First-principles data

According to PBE, TaMo2SnSe6S2 (P-6m2, no. 187) (remark: doubtful: it includes the strain energy of another functional's geometry) has a mixing energy relative to TaMo2SnS8 and TaMo2SnSe8 in the P-6m2 structure of 6.775 meV atom⁻¹.